Calculated properties

According to PBEsol against the same structure, SrO₂ (I4/mmm, tetragonal) (compare: structure) has a PBEsol energy relative to the lower-energy structure in its trial report of 25 meV/atom. At the PBEsol against the same structure level, β-Li₃N (P6₃/mmc, hexagonal) (compare: structure) shows a PBEsol energy relative to the lower-energy structure in its trial report of 0.0 meV/atom. At the PBEsol against the same structure level, PtCu (Pm-3m, cubic) (compare: structure) shows a PBEsol energy relative to the lower-energy structure in its trial report of 65 meV/atom.